Computed values

Calculations on LaNiRhGa2 (P4/nmm, tetragonal) with DFT (r2SCAN) yield a Drude plasma energy ħΩ_p of 4.51 eV, an rms electron group velocity at E_F of 4.73 ×10⁵ m/s, a λ × ρ_0 of 11.9 ×10⁻¹⁶ Ω m², a ħω_p,min of 3.24 eV, a max. plasma freq. of 5.02 eV and a ρλ along the most favorable axis of 9.44 ×10⁻¹⁶ Ω m².
With DFT (r2SCAN), we obtain for Ta2Ru3In (P4/mmm, tetragonal) a Drude plasma energy ħΩ_p of 3.27 eV, an rms electron group velocity at E_F of 3.68 ×10⁵ m/s, a λ × ρ_0 of 18.4 ×10⁻¹⁶ Ω m², a ħω_p,min of 0.99 eV, a max. plasma freq. of 3.94 eV and a ρλ along the most favorable axis of 12.8 ×10⁻¹⁶ Ω m².